Calculated properties

Crystal; Symmetry; Theory; Result
AlCrF5; Immm; r2SCAN+U; "electrons per atom (filled shells, Al 3p) 0.5; band centre from the valence band top (filled shells, Al 3p) -8.06 eV; electrons per atom (filled shells, Cr 3d) 4.3; band centre from the valence band top (filled shells, Cr 3d) -1.81 eV; electrons per atom (filled shells, F 2p) 5.7; band centre from the valence band top (filled shells, F 2p) -6.62 eV"
Rb3Ag2PdF9; P-3m1; r²SCAN; "plasma frequency 1.68 eV; rms Fermi velocity 3.43 ×10⁵ m/s; resistivity times mean free path 62.6 ×10⁻¹⁶ Ω m²; lowest plasma frequency 1.66 eV; highest plasma frequency 1.73 eV; resistivity times mean free path along best axis 62.3 ×10⁻¹⁶ Ω m²"
Al2VTi; I4/mmm; r²SCAN; "unscreened plasma energy of free electrons 3.78 eV; lowest plasmon 17.08 eV; sunlight absorbed by an opaque piece 45 %; daylight through a 10 nm film 21 %; width of hyperbolic range 0.00 eV; mean interband ε2 from 800 to 2500 nm 28"
beta-NaFeO2-type CdGeN2; -; GW (G0W0@r2SCAN); "theoretical least direct gap 2.32 eV; quasiparticle weight at valence top 0.76; quasiparticle weight at conduction bottom 0.81; theoretical least direct gap with spin-orbit coupling 2.32 eV"